{"formula": "TlSbTeO6", "sg": "P312", "xc": "HISS", "calculated minimum vertical band gap [eV]": 3.706, "hole conductivity effective mass (directional harmonic mean) [m0]": 0.782}